Task: estimate the rev-vdW-DF2 result for the molybdenum tantalum niobium carbide MoTa2NbC4 (#25) (pressure: 5 GPa).
Answer: density of states within about 0.2 eV of the Fermi level 0.611 states/eV per atom

Q: What does DFT-PBE give for GeIr2Pd2Si (#187)?
A: The volume is 14 Å³ per atom.